Simulation summary

According to r2SCAN+rVV10, K₂HgSe₂ in C2/m has a magnetization M of 0.00 μ_B/atom.
At the r2SCAN+rVV10 level, Eu2PBr in R-3m shows a magnetization M of 3.50 μ_B/atom.
According to r2SCAN+D4, C₂NS₂Cl₃ in P2₁ has a magnetization M of 0.00 μ_B/atom.
According to PBE, PrScSi in I4/mmm (remark: 4f moments left out) has a magnetization M of 0.24 μ_B/atom.
At the r2SCAN+U level, NiOsF₆ in R3̄ shows a magnetization M of 0.00 μ_B/atom.
According to r2SCAN+U, Li₂CrO₃ in P1̄ has a magnetization M of 0.00 μ_B/atom.
According to r2SCAN, B2 rhodium aluminide has a magnetization M of 0.00 μ_B/atom.
According to r2SCAN, Gd₂Ni in I4/mcm has a magnetization M of 5.24 μ_B/atom.